Simulation summary

crystal & symmetry & case & theory & remark & E$_{vac}$ − E$_{CBM}$ [eV] & expt. \\
\hline
CdZn$_{4}$S$_{4}$Se & I$\bar{4}$m2 & (100)-oriented surface, 5.8 Å thick layer & r²SCAN+D4 & - & 3.59 & - \\
K$_{2}$Pb$_{2}$AsSb & P3m1 & (11$\bar{2}$0)-oriented surface, 4.4 Å thick layer & DFT-HSE06 & - & 1.65 & - \\
Rb$_{2}$PdSSe & Imm2 & (100)-oriented surface, 7.4 Å thick layer & r²SCAN+rVV10 & - & 2.22 & - \\
KInS & Cmcm & (001)-oriented surface, 12.0 Å thick layer & DFT-PBEsol & - & 2.82 & - \\
C$_{3}$N$_{2}$H$_{4}$I & C2/m & two-dimensional structure, number of layers: 1 & r²SCAN+D3(BJ) & - & 2.92 & - \\
CaZnSbH & R$\bar{3}$m & (11$\bar{2}$0)-oriented surface, 4.3 Å thick layer & DFT-PBEsol & - & 3.16 & - \\
FrTl$_{2}$Cl$_{3}$ & I4/mmm & (100)-oriented surface, 7.0 Å thick layer & N12-SX & - & 2.14 & - \\
Pb$_{5}$Se$_{3}$Te$_{2}$ & Immm & (010)-oriented surface, 12.5 Å thick layer & DFT-r2SCAN & - & 3.42 & - \\
CsIF & I4/mmm & (110) surface, 12.3 Å film & DFT-PBEsol & - & 3.02 & - \\
Ca$_{3}$SnSe$_{4}$ & - & (110) slab, roughly 12 Å in thickness, a {100} face of the cubic parent, outermost calcium substituted with magnesium & HISS & - & 3.34 & - \\
CdZnGe$_{2}$O$_{6}$ & C2/c & (001)-oriented surface, 5.3 Å thick layer & DFT-PBEsol & - & 5.98 & - \\
Pb$_{2}$Sn$_{2}$S$_{3}$Se & P4mm & (110)-oriented surface, 14.7 Å thick layer & DFT-PBEsol & - & 3.69 & - \\
GdLuO$_{3}$ & Pnma & (001)-oriented surface, 11.2 Å thick layer & DFT-PBEsol & - & 2.44 & - \\
Sc$_{2}$CrF$_{8}$ & C2/m & (110)-oriented surface, 5.1 Å thick layer & DFT-HSE06 & - & 2.87 & - \\
LaTlSeTe & R3m & (11$\bar{2}$0)-oriented surface, 11.2 Å thick layer & DFT-r2SCAN & - & 2.92 & - \\
ditin trisulfide (Sn$_{2}$S$_{3}$) & - & neutral Sn-on-S antisite defect (3-fold site) in a sheet, supercell of 30 atoms & HISS & doubtful & 5.08 & - \\
BaBi$_{2}$O$_{6}$ & P$\bar{3}$1m & (10$\bar{1}$1)-oriented surface, 14.8 Å thick layer & DFT-r2SCAN & - & 5.36 & - \\
Ca$_{2}$PbBr$_{6}$ & - & neutral vacancy on the Br sublattice (next to 1 Ca and 2 Pb) in a sheet, supercell of 27 atoms & DFT (LDA) & doubtful & 4.79 & - \\
Rb$_{2}$MgCl$_{2}$I$_{2}$ & I4/mmm & (100)-oriented surface, 5.1 Å thick layer & mBEEF & - & 1.89 & - \\
PbCdBr2I2 & C2/m & sheet, 3 layers & N12 & - & 3.68 & - \\
strontium gold nitride (Sr₂AuN) & No. 166 & (112̄0) surface, 5.7 Å film & HISS & - & 2.56 & - \\
CsMgBi & P4/nmm & (100) surface, 5.0 Å film & HSE12s & - & 1.49 & - \\
RbSb & P21/c & (010) surface, 7.2 Å film & WC & - & 2.15 & - \\
CaTlTeI & R3m & two-dimensional structure, number of layers: 1 & DFT (LDA) & doubtful & 3.74 & - \\
mercury(II) selenide (HgSe) & - & neutral vacancy on the Se sublattice in a sheet, supercell of 32 atoms & DFT-r2SCAN & doubtful & 4.20 & - \\
ytterbium dibromide (YbBr$_{2}$) & Pnnm & (010)-oriented surface, 6.8 Å thick layer & DFT-HSE06 & 4f levels left out & 2.52 & - \\
tin(II) oxide (SnO) & Pca2$_{1}$ & two-dimensional structure, number of layers: 1 & rev-vdW-DF2 & - & 2.82 & SnO (P4/nmm): electron affinity 3.8 eV (printed film about 4 nm thick, UPS) \\
ScCoP & Pnma & (010)-oriented surface, 3.7 Å thick layer & HISS & - & 2.90 & - \\
MgHgSe$_{2}$ & Pna2$_{1}$ & (100)-oriented surface, 14.8 Å thick layer & TM & - & 4.41 & - \\
In$_{2}$GaAl$_{2}$As$_{5}$ & Imm2 & (010)-oriented surface, 6.2 Å thick layer & DFT-HSE06 & - & 4.66 & - \\
VPt2SSe5 & Cm & sheet, 2 layers & MVS & doubtful & 5.30 & - \\
YScN$_{2}$ & I4$_{1}$/amd & (110)-oriented surface, 6.6 Å thick layer & DFT (LDA) & - & 2.45 & - \\